Simulation summary

r2SCAN+rVV10 predicts that a C atom (in CH3; bonded to 3 H, and to In of the surface) of reacted (3-dimethylaminopropyl)dimethylindium (split into C6H15InN (on O) and CH3 (on In)) on bare a-InGaZnO4 (surface coverage 0.86 nm⁻²) (remark: one small patch, and a learned potential made the glass; other products may be lower) has a bond length d(C-H) of 1.09 Å, a r(C_ads–In_surf) of 2.17 Å and a vertical position with respect to the top non-H surface atom prior to adsorption of 0.8 Å.